First-principles data

## Ba2SrTi3O9 (space group Cmmm)
PBEsol results
longest Ba–neighbour distance in the first coordination sphere: 2.837 angstrom

## PbO, sheet
HSE06@PBE results
electron affinity (EA): 2.23 eV

## N$_8$Si$_3$Zr$_3$ (space group R3), under biaxial strain of +1.2% in the (0001) plane
PET-OMat-S (machine-learned potential) results
cell volume per atom: 12.2 Å³ per atom

## NiSi (space group Pmmn)
PBEsol results
average DOS within approximately ±0.2 eV of the Fermi level: 0.290 states/eV per atom
average Fermi velocity: 5.588 10⁵ m/s